Q: What does r2SCAN give for V_O near the Al2O3/In0.5Ga0.5As(001) interface (As-terminated In0.5Ga0.5As) (5.2 Å into the amorphous Al2O3 from interface 1, the upper As-terminated (001) face of In0.5Ga0.5As against Al2O3, at a site bonded to 3 Al, Fermi level at the VBM of In0.5Ga0.5As, against O2 molecules) (remark: one site in one model; not checked against measurements)?
A: The E^f (q = +1) is 6.10 eV.

Q: What does r²SCAN+rVV10 give for the reaction Cu* + CO(g) → Cu(CO)* at a top Cu atom (originally bonded to 3 Cl) on CuCl(110) (1.60 nm² cell) (remark: not checked against measurements; the whole slab distorted, so it may not be the real surface)?
A: The reaction energy of the ligand uptake step is -1.10 eV.

Task: estimate the r2SCAN result for an In atom (neighbours O at 2.12, 2.13, 2.16 and 2.27 Å; H at 1.77 Å; nearest metal Ga at 3.17 Å; 1.77 Å from the defect) at an O vacancy holding two H (charge 0; as two H on metals; the missing O was bonded to 1 In, 1 Ga and 1 Zn; nearest metals Ga at 1.7 Å, Zn at 2.1 Å, In at 2.3 Å, Ga at 3.3 Å and Ga at 3.7 Å) in amorphous indium gallium zinc oxide with an atomic ratio of In:Ga:Zn = 1:4:1 (remark: such values missed their lab check, which had only other elements; a learned potential made the glass).
Answer: nuclear quadrupole interaction constant C_Q(¹¹⁵In) 322 MHz and η (EFG) 0.67

Q: What does r²SCAN+rVV10 with HSE06 band edges give for Se on O's site in α-MoO3 (space group Pnma) (on the 4c site with 1 Mo neighbours at a mean 1.67 Å) (remark: an unsure finite-size correction; the host's gap is unsure)?
A: The transition level ε(4+/6+) measured from the VBM is 1.26 eV and the transition level ε(4+/6+) measured down from the CBM is 1.99 eV.

Task: estimate the rev-vdW-DF2 result for an ordered monolayer of C6H6O (R-OH → RO* + ½ H2, R = phenyl) on bare Mo(110) substrate (remark: not checked against measurements; a small difference, which magnifies errors; at one density or more, a ring has leant over, and binds through its carbons).
Answer: ΔE_rxn per additional molecule for a coverage change from 3.58 to 4.09 nm⁻² (exothermic if negative) -3.1 eV and ΔE_rxn per additional molecule for a coverage change from 4.09 to 4.77 nm⁻² (exothermic if negative) -1.2 eV

Task: estimate the HSE06 ΔSCF on r²SCAN geometries result for a magnesium substitutional adjacent to a silicon substitutional in diamond (carbon) (charge 0, atom: C with 3 C at 1.52 to 1.54 Å and 1 Si at 1.82 Å, 1.8 Å from the defect) (remark: such values missed their lab check; one k-point can split like atoms by about 0.3 eV).
Answer: ΔEB(C 1s) relative to the perfect crystal -1.59 eV

Q: What does r2SCAN give for MgZnO2, Pmc2₁ phase, with 6.25% of Zn replaced by Si (1.3 × 10^21 cm^-3) (chemically ordered alloy, periodic neutral impurities, r2SCAN lattice of the undoped host, spin-orbit coupling neglected) (remark: the same calculation in HSE06 missed its lab check)?
A: The calculated band-gap change ΔEg for jellium electron doping of the pure host to the same carrier concentration is -0.061 eV, the upward shift of the absorption onset energy (pristine host, same electron density, uniform neutralising background) is 1.540 eV, the optical effective mass for the same electron doping modelled by a uniform neutralising background instead of dopants is 0.599 mₑ and the unscreened plasma frequency of the undoped host with the same number of electrons in a jellium background is 2.47 eV.

Q: What does PBEsol give for a tellurium substitutional in germanium-I (neutral charge state) (remark: from a small supercell, whose images affect the defect strongly; the host's gap nearly or wholly closes in this functional; the force constants are rough)?
A: The on-site IFC of Te (isotropic) is 7.1 eV/Å².

Q: What does DD-r²SCAN give for magnesium incorporated on the silicon sublattice adjacent to vanadium incorporated on the silicon sublattice in 4H-carborundum (space group No. 186) (ground-state structure at each charge state q) (remark: not checked against measurements)?
A: The minimum principal component of the elastic dipole tensor, charge state -2, Fermi level at the valence band maximum (positive for expansion) is 12.0 eV, the elastic dipole tensor, middle principal component, q = -2, EF at VBM, positive if the defect expands the lattice is 18.6 eV and the most positive principal value of the elastic dipole tensor for charge state -2, Fermi level pinned at the VBM (positive for an expansive defect) is 22.1 eV.

Task: estimate the rev-vdW-DF2//r²SCAN+rVV10 result for the etch step (*N)2SiF2 + HCl(g) → (*N)SiClF2 + *NH (HCl breaking the Si-N back bond; once the site has reacted with 1 HF) on a-Si3N4 surface at coverages of 4.3 nm⁻² for NH2 and 4.3 nm⁻² for NH (Si site with initial bond lengths Si-F 1.59, 1.60 Å and Si-N 1.71, 1.73 Å, breaking the 1.71 Å bond, 1.16 nm² cell) (remark: r2SCAN+rVV10 missed its lab check on barriers; a higher saddle may lie on the way; its edge-sharing tetrahedra may be unusually reactive; one patch of a glass that a learned potential made; one site of one small amorphous model; the saddle covers only a later part of the step; the saddle covers only part of the step; the saddle may be that of another motion; the surface is metastable, as it has a lower form).
Answer: reverse barrier height 0.78 eV

Q: What does r²SCAN on HSE06 geometries give for Al on Si's site next to Ti on Hf's site in HfSiO4 (space group I41/amd) (charge +1, spin 1, about C1 symmetry, nucleus: O with 1 Al at 1.80 Å and 2 Hf at 2.20 to 2.36 Å, with the most spin) (remark: in a test radical the isotropic part was over 25% off the all-electron value)?
A: The ¹⁷O isotropic hyperfine coupling constant is -40.7 MHz and the ¹⁷O dipolar hyperfine coupling T (A∥ = a_iso + 2T) is -51.6 MHz.

Q: What does LAK on r²SCAN geometries give for F-doped cubic SrTiO3 (Pm-3m) with 4.17% of the O sites substituted (2.1×10²¹ cm⁻³) (neutral dopants in a periodic supercell, undoped r2SCAN lattice parameters, without SOC) (remark: not checked against measurements; forms that distort the whole host were lower)?
A: The Fermi level relative to the conduction band minimum in the rigid-band model of the undoped host with the same number of electrons is 0.214 eV and the rigid-band density of states at the Fermi level of the undoped host at the same electron concentration is 1.7e+22 per eV per cm³.

Q: What does HSE06+D3(BJ)//r²SCAN+rVV10 give for 4-atom Re cluster on CH3-covered Si(111) with full coverage of one CH3 on each top-layer Si atom (lowest-lying isomer found, unreacted with the support) (remark: the same calculation in r2SCAN+rVV10 missed its lab check; may include a change of the surface itself)?
A: The cluster binding energy per atom with respect to atoms in vacuum (> 0 if bound) is 2.69 eV.

Q: What does ωB97X-D3(BJ) give for gaseous SnMe3(NiPr2)⁻ (doublet, anion of: (diisopropylamido)trimethyltin) (remark: the ion is at best metastable)?
A: The widest angle at tin between Sn–C and Sn–N bonds is 168 °.

Q: What does r²SCAN ΔSCF on r²SCAN+rVV10 geometries give for a C atom (in C6H15NSi; bonded to H, N and 2 C; one of 2 alike) of reacted SiH3(NiPr2) (split into C6H16NSi (on N and Ta) and H (on Ta)) on clean (100) facet of the cubic polymorph of TaN (distorted structure) (θ = 0.65 nm⁻²) (remark: not checked against measurements; the thin slab distorts; the surface is metastable, as it has a lower form; the slab is probably too thin, so it may be 0.4 eV off; other products may be lower)?
A: The initial-state part of the C 1s shift (relative to C bonded to H, N and 2 C in gaseous SiH3(NiPr2), after adding the adsorbate-free surface's work function) is 0.25 eV.

Q: What does HSE06 give for Hf on Al's site next to interstitial H in wurtzite AlN (space group P63mc) (charge +1, spin 1/2, about Cs symmetry, nucleus: N with 4 Al at 1.89 to 1.90 Å, 2.29 Å from the atom with the most spin) (remark: this charge is never the stable one)?
A: The p-projected spin magnetization within the atom's PAW sphere is 0.045 electrons.